Relaxed structures from a DFT study of C substituting for Si at the coincidence interface of C54 TiSi2(001) with Ta-terminated WC-type TaN(0001)

They can include metastable forms and reference structures, such as a clean host or a free molecule. Learned potentials proposed many of the starting structures, and made any amorphous part.

A slab (N57Si84Ta76Ti42), relaxed in r2SCAN with the first 59 atoms held:
259
Lattice="11.873 4.1324 0 2.3153 12.3972 0 0 0 34.83" pbc="T T F"
N 11.844 4.145 13.745
N 8.96 4.377 13.738
N 6.085 4.59 13.733
N 10.556 6.762 13.746
N 7.686 6.989 13.722
N 4.837 7.207 13.717
N 1.982 7.398 13.747
N 12.201 9.172 13.735
N 6.466 9.595 13.705
N 3.54 9.807 13.711
N 9.671 14.342 13.713
N 4.454 2.196 13.775
N 1.575 2.393 13.783
N 3.201 4.788 13.755
N 9.325 9.377 13.777
N 10.945 11.767 13.788
N 8.063 11.978 13.762
N 5.159 12.203 13.761
N 12.563 14.166 13.763
Ta 7.452 3.585 15.12
Ta 4.952 8.907 15.101
Ta 4.6 3.892 15.247
Ta 1.677 4.059 15.21
Ta 11.893 5.793 15.221
Ta 8.993 6.063 15.205
Ta 6.201 6.26 15.228
Ta 3.402 6.442 15.21
Ta 10.73 8.451 15.205
Ta 7.803 8.623 15.22
Ta 2.095 9.028 15.248
Ta 12.369 10.837 15.216
Ta 6.556 11.261 15.179
Ta 3.634 11.432 15.209
Ta 11.091 13.462 15.218
Ta 8.157 13.649 15.183
Ta 2.965 1.464 15.34
Ta 9.436 11.041 15.331
Ta 12.641 15.888 15.252
Si 10.111 5.504 17.448
Si 2.297 7.098 17.423
Si 11.968 9.564 17.449
Si 7.32 9.838 17.435
Si 5.025 10.939 17.399
Si 9.688 13.972 17.405
Si 5.088 2.686 17.46
Si 5.08 5.472 17.479
Si 7.348 7.04 17.46
Si 12.4 7.008 17.458
Ti 7.539 4.386 17.619
Ti 4.884 8.118 17.614
Si 2.646 9.87 17.597
Si 12.076 15.005 17.581
Ti 2.792 4.176 17.679
Ti 9.619 8.371 17.657
Ti 11.904 12.332 17.666
Ti 2.766 12.532 17.655
Ti 7.364 12.45 17.655
Si 2.771 1.491 17.88
Si 9.625 11.016 17.877
Ta 2.973 1.469 6.51
Ta 7.47 3.642 6.503
Ta 4.588 3.86 6.507
Ta 1.707 4.078 6.51
Ta 11.966 5.819 6.509
Ta 9.086 6.036 6.504
Ta 6.204 6.253 6.501
Ta 3.323 6.47 6.504
Ta 10.701 8.429 6.508
Ta 7.821 8.647 6.503
Ta 4.939 8.864 6.5
Ta 2.058 9.081 6.504
Ta 12.316 10.82 6.508
Ta 9.436 11.039 6.509
Ta 6.555 11.258 6.506
Ta 3.674 11.475 6.506
Ta 11.05 13.43 6.507
Ta 8.169 13.648 6.508
Ta 12.666 15.823 6.506
N 4.471 2.192 7.983
N 1.591 2.411 7.985
N 11.849 4.152 7.981
N 8.969 4.368 7.977
N 6.086 4.585 7.976
N 3.206 4.802 7.981
N 10.585 6.762 7.981
N 7.704 6.979 7.975
N 4.822 7.195 7.974
N 1.941 7.413 7.979
N 12.2 9.153 7.983
N 9.32 9.373 7.981
N 6.439 9.59 7.975
N 3.556 9.807 7.976
N 10.934 11.763 7.983
N 8.055 11.981 7.982
N 5.172 12.2 7.981
N 12.549 14.155 7.98
N 9.668 14.371 7.98
Ta 2.971 1.469 9.411
Ta 7.468 3.642 9.397
Ta 4.586 3.859 9.404
Ta 1.706 4.077 9.408
Ta 11.964 5.819 9.407
Ta 9.084 6.036 9.399
Ta 6.204 6.253 9.395
Ta 3.322 6.469 9.399
Ta 10.7 8.429 9.405
Ta 7.821 8.647 9.398
Ta 4.939 8.864 9.392
Ta 2.057 9.08 9.4
Ta 12.316 10.82 9.406
Ta 9.436 11.039 9.409
Ta 6.554 11.258 9.401
Ta 3.672 11.475 9.402
Ta 11.05 13.429 9.404
Ta 8.168 13.647 9.404
Ta 12.665 15.823 9.402
N 4.823 7.195 10.845
N 6.442 9.592 10.847
N 3.555 9.808 10.849
N 4.466 2.191 10.867
N 1.59 2.409 10.869
N 11.846 4.152 10.86
N 8.968 4.368 10.852
N 6.084 4.584 10.852
N 3.205 4.799 10.859
N 10.582 6.762 10.859
N 7.703 6.98 10.851
N 1.944 7.412 10.858
N 12.2 9.154 10.862
N 9.322 9.376 10.861
N 10.935 11.761 10.865
N 8.057 11.98 10.861
N 5.171 12.204 10.863
N 12.551 14.155 10.859
N 9.668 14.368 10.855
Ta 2.965 1.468 12.335
Ta 7.467 3.639 12.291
Ta 4.583 3.856 12.313
Ta 1.704 4.075 12.317
Ta 11.957 5.819 12.316
Ta 9.082 6.037 12.303
Ta 6.2 6.252 12.294
Ta 3.327 6.464 12.304
Ta 10.699 8.433 12.312
Ta 7.825 8.654 12.299
Ta 4.942 8.866 12.281
Ta 2.059 9.081 12.308
Ta 12.321 10.821 12.314
Ta 9.443 11.039 12.332
Ta 6.557 11.261 12.303
Ta 3.67 11.477 12.304
Ta 11.054 13.424 12.312
Ta 8.168 13.643 12.307
Ta 12.662 15.821 12.311
Ti 3.793 6.253 19.618
Ti 8.615 6.255 19.614
Si 8.68 3.504 19.706
Si 6.185 4.846 19.688
Si 10.968 4.83 19.716
Si 1.405 4.88 19.689
Si 10.998 7.625 19.671
Si 6.231 7.656 19.692
Si 3.726 8.99 19.712
Ti 6.156 10.38 19.701
Si 13.295 11.809 19.725
Ti 8.56 14.517 19.713
Ti 1.454 2.144 19.799
Si 3.91 3.476 19.781
Si 8.491 9.03 19.774
Ti 10.947 10.357 19.796
Si 3.851 11.78 19.801
Si 8.538 11.798 19.837
Si 6.191 13.102 19.831
Si 10.862 13.121 19.81
Ti 13.297 14.517 19.779
Si 3.788 4.882 21.834
Si 8.554 4.874 21.823
Ti 6.196 6.248 21.838
Ti 10.972 6.247 21.841
Si 3.845 7.626 21.836
Si 8.61 7.628 21.83
Si 6.136 8.967 21.847
Si 1.444 0.726 21.906
Ti 3.866 2.12 21.911
Si 6.269 3.53 21.86
Si 1.486 3.557 21.877
Ti 1.424 6.26 21.86
Si 10.902 8.952 21.889
Ti 3.79 10.362 21.888
Ti 8.54 10.379 21.922
Si 6.203 11.752 21.913
Si 10.939 11.774 21.901
Si 8.495 13.148 21.929
Si 13.267 13.127 21.893
Ti 10.917 14.538 21.891
Si 13.327 15.913 21.89
Si 0.304 1.456 24.029
Si 2.596 2.817 23.958
Si 7.344 2.788 24
Ti 5.002 4.174 23.987
Ti 9.773 4.187 23.994
Si 2.656 5.583 23.969
Si 7.424 5.564 23.965
Si 4.978 6.92 23.992
Si 9.747 6.913 23.96
Ti 2.635 8.327 24.004
Ti 7.396 8.321 23.983
Ti 12.131 8.298 24.032
Si 5.047 9.676 23.976
Si 9.799 9.718 23.991
Si 2.57 11.066 24.023
Si 12.107 11.084 24.008
Ti 4.975 12.446 24.017
Ti 9.729 12.464 24.026
Si 12.133 13.832 24.011
Si 7.327 11.085 24.073
Si 7.353 13.862 24.115
Si 2.581 1.546 26.042
Ti 2.654 4.225 26.086
Ti 7.399 4.188 26.13
Si 5.04 5.558 26.129
Si 9.837 5.583 26.103
Si 2.638 6.932 26.121
Si 7.368 6.904 26.096
Ti 9.778 8.316 26.088
Si 7.433 9.69 26.15
Si 12.134 9.697 26.13
Si 4.948 10.939 26.116
Si 9.706 11.074 26.135
Si 12.089 15.21 26.126
Si 4.945 2.862 26.239
Ti 5.023 8.308 26.161
Si 2.663 9.718 26.181
Ti 2.625 12.436 26.199
Ti 12.097 12.461 26.193
Si 9.637 13.848 26.169
Si 12.172 6.895 26.304
Ti 7.235 12.457 26.307
Si 4.769 12.405 28.007
Ti 3.316 2.578 28.228
Si 8.681 3.454 28.216
Si 10.761 4.823 28.229
Si 1.322 4.882 28.185
Si 6.197 4.991 28.23
Ti 8.627 6.248 28.226
Si 1.594 7.511 28.222
Si 6.341 7.528 28.233
Ti 3.785 6.074 28.264
Si 10.84 7.756 28.349
Si 3.695 9.027 28.305
Si 8.601 8.962 28.265
Ti 6.215 10.26 28.308
Ti 10.973 10.419 28.254
Si 8.701 11.679 28.291
Si 10.766 13.253 28.276
Ti 13.214 14.416 28.263
Ti 6.184 2.242 28.369
Si 6.778 12.746 29.128
Si 4.767 4.036 29.715

A slab (CN57Si83Ta76Ti42), relaxed in r2SCAN with the first 59 atoms held:
259
Lattice="11.873 4.1324 0 2.3153 12.3972 0 0 0 34.83" pbc="T T F"
N 11.844 4.145 13.745
N 8.96 4.377 13.738
N 6.085 4.59 13.733
N 10.556 6.762 13.746
N 7.686 6.989 13.722
N 4.837 7.207 13.717
N 1.982 7.398 13.747
N 12.201 9.172 13.735
N 6.466 9.595 13.705
N 3.54 9.807 13.711
N 9.671 14.342 13.713
N 4.454 2.196 13.775
N 1.575 2.393 13.783
N 3.201 4.788 13.755
N 9.325 9.377 13.777
N 10.945 11.767 13.788
N 8.063 11.978 13.762
N 5.159 12.203 13.761
N 12.563 14.166 13.763
Ta 7.452 3.585 15.12
Ta 4.952 8.907 15.101
Ta 4.6 3.892 15.247
Ta 1.677 4.059 15.21
Ta 11.893 5.793 15.221
Ta 8.993 6.063 15.205
Ta 6.201 6.26 15.228
Ta 3.402 6.442 15.21
Ta 10.73 8.451 15.205
Ta 7.803 8.623 15.22
Ta 2.095 9.028 15.248
Ta 12.369 10.837 15.216
Ta 6.556 11.261 15.179
Ta 3.634 11.432 15.209
Ta 11.091 13.462 15.218
Ta 8.157 13.649 15.183
Ta 2.965 1.464 15.34
Ta 9.436 11.041 15.331
Ta 12.641 15.888 15.252
Si 10.111 5.504 17.448
Si 2.297 7.098 17.423
Si 11.968 9.564 17.449
Si 7.32 9.838 17.435
Si 5.025 10.939 17.399
Si 9.688 13.972 17.405
Si 5.088 2.686 17.46
Si 5.08 5.472 17.479
Si 7.348 7.04 17.46
Si 12.4 7.008 17.458
Ti 7.539 4.386 17.619
Ti 4.884 8.118 17.614
Si 2.646 9.87 17.597
Si 12.076 15.005 17.581
Ti 2.792 4.176 17.679
Ti 9.619 8.371 17.657
Ti 11.904 12.332 17.666
Ti 2.766 12.532 17.655
Ti 7.364 12.45 17.655
Si 2.771 1.491 17.88
Si 9.625 11.016 17.877
Ta 2.973 1.469 6.51
Ta 7.47 3.642 6.503
Ta 4.588 3.86 6.507
Ta 1.707 4.078 6.51
Ta 11.966 5.819 6.509
Ta 9.086 6.036 6.504
Ta 6.204 6.253 6.501
Ta 3.323 6.47 6.504
Ta 10.701 8.429 6.508
Ta 7.821 8.647 6.503
Ta 4.939 8.864 6.5
Ta 2.058 9.081 6.504
Ta 12.316 10.82 6.508
Ta 9.436 11.039 6.509
Ta 6.555 11.258 6.506
Ta 3.674 11.475 6.506
Ta 11.05 13.43 6.507
Ta 8.169 13.648 6.508
Ta 12.666 15.823 6.506
N 4.471 2.192 7.983
N 1.591 2.411 7.985
N 11.849 4.152 7.981
N 8.969 4.368 7.977
N 6.086 4.585 7.976
N 3.206 4.802 7.981
N 10.585 6.762 7.981
N 7.704 6.979 7.975
N 4.822 7.195 7.974
N 1.941 7.413 7.979
N 12.2 9.153 7.983
N 9.32 9.373 7.981
N 6.439 9.59 7.975
N 3.556 9.807 7.976
N 10.934 11.763 7.983
N 8.055 11.981 7.982
N 5.172 12.2 7.981
N 12.549 14.155 7.979
N 9.668 14.371 7.98
Ta 2.971 1.469 9.411
Ta 7.468 3.642 9.397
Ta 4.586 3.859 9.404
Ta 1.706 4.077 9.408
Ta 11.964 5.819 9.407
Ta 9.084 6.036 9.399
Ta 6.204 6.253 9.395
Ta 3.322 6.469 9.399
Ta 10.7 8.429 9.405
Ta 7.821 8.647 9.398
Ta 4.939 8.864 9.392
Ta 2.058 9.08 9.4
Ta 12.316 10.82 9.406
Ta 9.436 11.039 9.409
Ta 6.554 11.258 9.401
Ta 3.672 11.475 9.401
Ta 11.05 13.429 9.404
Ta 8.168 13.647 9.404
Ta 12.665 15.823 9.402
N 4.823 7.195 10.845
N 6.442 9.592 10.847
N 3.555 9.808 10.849
N 4.466 2.191 10.867
N 1.59 2.409 10.869
N 11.846 4.152 10.86
N 8.968 4.368 10.852
N 6.084 4.584 10.852
N 3.205 4.799 10.859
N 10.582 6.762 10.859
N 7.703 6.98 10.851
N 1.944 7.413 10.858
N 12.2 9.154 10.862
N 9.322 9.376 10.861
N 10.935 11.761 10.864
N 8.057 11.98 10.861
N 5.171 12.204 10.863
N 12.551 14.155 10.859
N 9.668 14.368 10.854
Ta 2.965 1.468 12.335
Ta 7.467 3.639 12.291
Ta 4.583 3.856 12.313
Ta 1.704 4.075 12.317
Ta 11.957 5.819 12.316
Ta 9.082 6.037 12.303
Ta 6.2 6.252 12.294
Ta 3.327 6.464 12.304
Ta 10.699 8.433 12.312
Ta 7.825 8.654 12.299
Ta 4.942 8.866 12.281
Ta 2.059 9.081 12.308
Ta 12.321 10.821 12.314
Ta 9.443 11.039 12.332
Ta 6.557 11.261 12.303
Ta 3.67 11.477 12.304
Ta 11.054 13.424 12.311
Ta 8.168 13.643 12.307
Ta 12.662 15.821 12.311
Ti 3.792 6.25 19.625
Ti 8.613 6.256 19.615
Si 8.684 3.511 19.703
Si 6.182 4.848 19.691
Si 10.969 4.839 19.718
Si 1.405 4.872 19.693
Si 11 7.625 19.678
Si 6.229 7.658 19.697
Si 3.727 8.99 19.709
Ti 6.155 10.38 19.702
Si 13.294 11.804 19.72
Ti 8.563 14.524 19.712
Ti 1.459 2.144 19.804
Si 3.917 3.478 19.788
Si 8.49 9.029 19.767
Ti 10.946 10.355 19.791
Si 3.852 11.779 19.799
Si 8.532 11.798 19.826
Si 6.19 13.11 19.836
Si 10.866 13.128 19.801
Ti 13.3 14.519 19.773
Si 8.547 4.878 21.823
Ti 6.195 6.247 21.847
Si 3.851 7.627 21.836
Si 8.603 7.631 21.831
Si 1.45 0.725 21.906
Ti 3.848 2.127 21.932
Si 1.508 3.544 21.902
Si 6.266 3.529 21.871
Si 3.784 4.877 21.855
Ti 1.439 6.25 21.856
Ti 10.972 6.248 21.86
Si 6.13 8.974 21.861
Si 10.905 8.953 21.877
Ti 3.798 10.363 21.887
Ti 8.544 10.378 21.902
Si 6.199 11.748 21.908
Si 10.945 11.773 21.882
Si 13.279 13.123 21.872
Si 8.504 13.155 21.905
Ti 10.912 14.546 21.884
Si 13.322 15.908 21.878
Si 0.314 1.447 24.018
Si 7.356 2.792 24.036
Ti 5.011 4.18 24.002
Ti 9.767 4.188 23.979
Si 2.663 5.571 24.019
Si 7.417 5.552 23.984
Si 4.966 6.931 23.989
Si 9.731 6.928 23.967
Ti 2.624 8.311 23.989
Ti 7.395 8.318 23.993
Ti 12.12 8.315 24.009
Si 5.04 9.696 24.016
Si 9.785 9.71 23.993
Si 2.58 11.082 24.001
Si 7.335 11.065 24.028
Si 12.101 11.058 23.971
Ti 4.985 12.453 24.026
Ti 9.745 12.463 23.996
Si 7.392 13.832 24.041
Si 12.146 13.838 23.963
Si 2.603 2.819 24.053
Si 4.98 5.585 26.113
Si 9.776 5.572 26.09
Si 7.329 6.896 26.105
Si 2.537 6.961 26.141
Si 12.071 6.959 26.149
Ti 9.736 8.288 26.117
Si 2.672 9.715 26.102
Si 7.429 9.711 26.13
Si 12.074 9.745 26.114
Si 9.739 11.039 26.069
Ti 12.112 12.468 26.084
Si 12.108 15.185 26.086
Si 2.65 1.447 26.16
Si 5.04 2.796 26.16
Ti 7.399 4.189 26.206
Ti 4.993 8.304 26.188
Si 5 11.023 26.157
Ti 2.629 12.443 26.202
Ti 7.362 12.456 26.237
Si 9.803 13.809 26.183
Ti 2.608 4.213 26.252
Ti 1.391 2.163 28.227
Si 8.764 3.308 28.212
Si 10.805 4.938 28.2
Si 6.029 5.141 28.249
Ti 8.534 6.143 28.232
Ti 3.705 6.221 28.237
Si 3.55 8.913 28.242
Ti 10.772 10.447 28.222
Ti 6.467 10.59 28.236
Ti 13.35 14.559 28.224
Si 4.076 3.462 28.306
Si 1.132 4.994 28.269
Si 10.91 7.6 28.327
Si 6.508 7.758 28.257
Si 3.989 11.593 28.299
Si 13.204 11.811 28.308
Ti 8.477 14.212 28.262
C 7.437 12.431 28.363
Si 11.042 13.11 28.389
Si 5.839 13.316 28.466
Si 8.758 8.764 28.56

A slab (CN57Si83Ta76Ti42), relaxed in r2SCAN with the first 59 atoms held:
259
Lattice="11.873 4.1324 0 2.3153 12.3972 0 0 0 34.83" pbc="T T F"
N 11.844 4.145 13.745
N 8.96 4.377 13.738
N 6.085 4.59 13.733
N 10.556 6.762 13.746
N 7.686 6.989 13.722
N 4.837 7.207 13.717
N 1.982 7.398 13.747
N 12.201 9.172 13.735
N 6.466 9.595 13.705
N 3.54 9.807 13.711
N 9.671 14.342 13.713
N 4.454 2.196 13.775
N 1.575 2.393 13.783
N 3.201 4.788 13.755
N 9.325 9.377 13.777
N 10.945 11.767 13.788
N 8.063 11.978 13.762
N 5.159 12.203 13.761
N 12.563 14.166 13.763
Ta 7.452 3.585 15.12
Ta 4.952 8.907 15.101
Ta 4.6 3.892 15.247
Ta 1.677 4.059 15.21
Ta 11.893 5.793 15.221
Ta 8.993 6.063 15.205
Ta 6.201 6.26 15.228
Ta 3.402 6.442 15.21
Ta 10.73 8.451 15.205
Ta 7.803 8.623 15.22
Ta 2.095 9.028 15.248
Ta 12.369 10.837 15.216
Ta 6.556 11.261 15.179
Ta 3.634 11.432 15.209
Ta 11.091 13.462 15.218
Ta 8.157 13.649 15.183
Ta 2.965 1.464 15.34
Ta 9.436 11.041 15.331
Ta 12.641 15.888 15.252
Si 10.111 5.504 17.448
Si 2.297 7.098 17.423
Si 11.968 9.564 17.449
Si 7.32 9.838 17.435
Si 5.025 10.939 17.399
Si 9.688 13.972 17.405
Si 5.088 2.686 17.46
Si 5.08 5.472 17.479
Si 7.348 7.04 17.46
Si 12.4 7.008 17.458
Ti 7.539 4.386 17.619
Ti 4.884 8.118 17.614
Si 2.646 9.87 17.597
Si 12.076 15.005 17.581
Ti 2.792 4.176 17.679
Ti 9.619 8.371 17.657
Ti 11.904 12.332 17.666
Ti 2.766 12.532 17.655
Ti 7.364 12.45 17.655
Si 2.771 1.491 17.88
Si 9.625 11.016 17.877
Ta 2.973 1.469 6.51
Ta 7.47 3.642 6.503
Ta 4.588 3.86 6.507
Ta 1.707 4.078 6.51
Ta 11.966 5.819 6.509
Ta 9.086 6.036 6.504
Ta 6.204 6.253 6.501
Ta 3.323 6.47 6.504
Ta 10.701 8.429 6.508
Ta 7.821 8.647 6.503
Ta 4.939 8.864 6.5
Ta 2.058 9.081 6.504
Ta 12.316 10.82 6.508
Ta 9.436 11.039 6.509
Ta 6.555 11.258 6.506
Ta 3.674 11.475 6.505
Ta 11.05 13.43 6.507
Ta 8.169 13.648 6.508
Ta 12.666 15.823 6.506
N 4.471 2.192 7.983
N 1.591 2.411 7.985
N 11.849 4.152 7.981
N 8.969 4.368 7.977
N 6.086 4.585 7.976
N 3.206 4.802 7.981
N 10.585 6.762 7.981
N 7.704 6.979 7.975
N 4.822 7.195 7.974
N 1.941 7.413 7.979
N 12.2 9.153 7.983
N 9.32 9.373 7.981
N 6.439 9.59 7.975
N 3.556 9.807 7.976
N 10.934 11.763 7.983
N 8.055 11.981 7.982
N 5.172 12.2 7.981
N 12.549 14.155 7.979
N 9.668 14.371 7.98
Ta 2.971 1.469 9.411
Ta 7.468 3.642 9.397
Ta 4.586 3.859 9.404
Ta 1.706 4.077 9.408
Ta 11.964 5.819 9.407
Ta 9.084 6.036 9.399
Ta 6.204 6.253 9.395
Ta 3.322 6.469 9.399
Ta 10.7 8.429 9.405
Ta 7.821 8.647 9.398
Ta 4.939 8.864 9.392
Ta 2.058 9.08 9.4
Ta 12.316 10.82 9.406
Ta 9.436 11.039 9.409
Ta 6.554 11.258 9.401
Ta 3.672 11.475 9.401
Ta 11.05 13.429 9.404
Ta 8.168 13.647 9.404
Ta 12.665 15.823 9.402
N 4.823 7.195 10.845
N 6.442 9.592 10.847
N 3.555 9.808 10.849
N 4.466 2.191 10.867
N 1.59 2.409 10.869
N 11.846 4.152 10.86
N 8.968 4.368 10.852
N 6.084 4.584 10.852
N 3.205 4.799 10.859
N 10.582 6.762 10.859
N 7.703 6.98 10.851
N 1.944 7.412 10.858
N 12.2 9.154 10.862
N 9.322 9.376 10.861
N 10.935 11.761 10.864
N 8.057 11.98 10.861
N 5.171 12.204 10.863
N 12.551 14.155 10.859
N 9.668 14.368 10.854
Ta 2.965 1.468 12.335
Ta 7.466 3.639 12.291
Ta 4.583 3.855 12.313
Ta 1.704 4.075 12.317
Ta 11.957 5.819 12.316
Ta 9.082 6.037 12.303
Ta 6.2 6.252 12.294
Ta 3.327 6.464 12.304
Ta 10.699 8.433 12.312
Ta 7.825 8.654 12.299
Ta 4.942 8.866 12.281
Ta 2.059 9.081 12.308
Ta 12.321 10.821 12.314
Ta 9.443 11.039 12.332
Ta 6.557 11.261 12.303
Ta 3.67 11.477 12.304
Ta 11.054 13.424 12.311
Ta 8.168 13.643 12.307
Ta 12.662 15.821 12.311
Ti 3.794 6.249 19.612
Ti 8.613 6.253 19.616
Si 8.685 3.509 19.709
Si 6.181 4.842 19.684
Si 10.969 4.837 19.722
Si 1.404 4.875 19.691
Si 10.997 7.621 19.679
Si 6.23 7.657 19.688
Si 3.73 8.996 19.702
Ti 6.157 10.382 19.699
Si 13.295 11.805 19.717
Ti 8.562 14.521 19.71
Ti 1.459 2.144 19.808
Si 3.918 3.473 19.783
Si 8.492 9.029 19.773
Ti 10.945 10.357 19.798
Si 3.856 11.785 19.797
Si 8.535 11.8 19.831
Si 6.189 13.109 19.839
Si 10.859 13.13 19.803
Ti 13.3 14.522 19.775
Si 3.792 4.876 21.827
Si 8.55 4.875 21.831
Ti 6.204 6.242 21.83
Si 3.851 7.624 21.81
Si 8.612 7.626 21.832
Si 6.133 8.971 21.843
Si 1.445 0.723 21.915
Ti 3.849 2.127 21.935
Si 1.506 3.546 21.904
Si 6.273 3.528 21.863
Ti 10.975 6.246 21.864
Ti 1.432 6.255 21.854
Si 10.904 8.951 21.891
Ti 3.787 10.363 21.88
Ti 8.545 10.379 21.913
Si 6.198 11.743 21.913
Si 10.941 11.784 21.889
Si 13.253 13.126 21.871
Si 8.506 13.158 21.917
Ti 10.92 14.543 21.897
Si 13.324 15.912 21.892
Si 4.977 6.919 23.936
Ti 2.634 8.338 23.947
Si 0.311 1.448 24.049
Si 7.362 2.806 24.024
Ti 5.001 4.175 23.983
Ti 9.768 4.186 23.995
Si 2.635 5.542 23.98
Si 7.42 5.565 24.001
Si 9.721 6.914 23.97
Ti 7.381 8.309 23.976
Ti 12.139 8.307 24.027
Si 5.044 9.713 23.964
Si 9.792 9.699 23.992
Si 2.579 11.076 24.03
Si 7.342 11.066 24.049
Si 12.106 11.075 23.996
Ti 4.984 12.451 24.027
Ti 9.742 12.455 24.013
Si 7.389 13.836 24.045
Si 12.153 13.838 24.006
Si 2.596 2.803 24.052
Si 2.71 6.962 25.963
Si 4.988 5.58 26.089
Si 9.722 5.574 26.108
Si 7.296 6.95 26.126
Ti 4.998 8.308 26.071
Ti 9.755 8.297 26.114
Si 12.077 9.715 26.067
Si 5.03 11.019 26.127
Si 9.773 11.044 26.127
Si 9.783 13.822 26.139
Si 12.128 15.186 26.124
Si 2.662 1.428 26.168
Si 4.969 2.825 26.159
Ti 2.598 4.2 26.201
Ti 7.364 4.184 26.232
Si 12.076 6.97 26.234
Si 2.705 9.694 26.154
Si 7.449 9.667 26.152
Ti 2.61 12.447 26.235
Ti 7.402 12.447 26.231
Ti 12.189 12.432 26.178
C 1.421 6.531 27.299
Si 5.9 4.97 28.243
Ti 3.604 6.248 28.16
Ti 8.436 6.217 28.227
Ti 11.073 10.339 28.239
Ti 8.546 14.497 28.209
Ti 13.409 14.573 28.236
Ti 1.385 2.014 28.266
Si 3.895 3.443 28.297
Si 8.816 3.415 28.264
Si 10.73 5.077 28.254
Si 6.067 7.641 28.289
Si 3.935 8.915 28.323
Si 8.598 8.924 28.285
Ti 6.283 10.369 28.275
Si 4.032 11.627 28.265
Si 8.78 11.601 28.283
Si 10.822 13.1 28.278
Si 6.015 13.19 28.281
Si 10.908 7.663 28.383
Si 13.033 12.006 28.703
